Calculated properties

* wurtzite CdS (space group P63mc), interstitial Si: DD-RSH-CAM (remark: a further charge may be stable; a lower state may be missing; this method missed its lab check) minimum stable charge state 0.00 e
* Al on Sn's site in free-standing monolayer 1T-SnS2: rev-vdW-DF2 (remark: such values missed their lab check) (2+/+) defect level above the top of the valence band -0.40 eV, (2+/+) defect level below the bottom of the conduction band 1.88 eV, Fermi-level position of the +2/+1 charge-state transition, with the vacuum level as zero -7.34 eV, (+/−) defect level above the top of the valence band 0.53 eV, (+/−) defect level below the bottom of the conduction band 0.95 eV, Fermi-level position of the +1/-1 charge-state transition, with the vacuum level as zero -6.42 eV
* fcc Cu Σ7(111) twist GB with a solute Co atom, one solute atom per 1.16 nm²: PBEsol (remark: the same calculation in r2SCAN missed its lab check) ΔE_seg for the most stable segregation site, bulk Cu substitutional reference (negative = attractive) 0.02 eV
* amorphous InGaZnO₄ quenched at 270 K/ps, O atom (bonded to 1 In, 2 Ga and 1 Zn; 2.73 Å from the defect) at an O vacancy (charge 0; the missing O was bonded to 2 In, 1 Ga and 1 Zn; nearest metals Zn at 1.8 Å, In at 1.9 Å, In at 2.7 Å, Ga at 3.3 Å and Ga at 3.5 Å): HSE06 on r²SCAN geometries (remark: such values missed their lab check; a learned potential made the glass; includes a lasting rearrangement of the glass) ¹⁷O quadrupole coupling C_Q (eQV_zz/h) 2.71 MHz
* SiHI3 adsorbed on Si-terminated Mo5Si3(110): RPBE//rev-vdW-DF2 (remark: the same calculation in rev-vdW-DF2 missed its lab check) adsorption energy, with more negative values meaning stronger binding 0.32 eV, formation energy referenced to gas-phase HI, SiH₄ and H₂ -1.49 eV
* added Na atom in a-AlN, charge +1, mean over cells: DD-PBE0 on r²SCAN geometries (remark: not checked against measurements; a learned potential made the glass; a lower path may be missing) migration energy barrier to a distance of 10 Å, referenced to the lowest site 3.14 eV
* acetylacetone (enol) adsorbed on Si(100)-(2×1), with one NH2 and one H on each dimer, and every NH2 on the same side of the row, coverage 0.85 per nm², intact: RPBE-D3//r²SCAN+rVV10 (remark: not checked against measurements; at best metastable, as a reacted form is lower in r2SCAN+rVV10) Ead (negative values indicate attraction to the surface) -0.54 eV
* La,Nb-codoped polar orthorhombic ZrO₂ (Pca2₁) with 3.12% La and 3.12% Nb on the cation sites, stress-free, one quasi-random Zr30LaNbO64 cell: r²SCAN+rVV10 CN_eff(La) 6.8, mean bond distance of La to its bonded neighbours 2.369 angstrom, CN_eff(Zr) 6.7, mean bond distance of Zr to its bonded neighbours 2.147 angstrom, CN_eff(Nb) 6.3, mean bond distance of Nb to its bonded neighbours 2.044 angstrom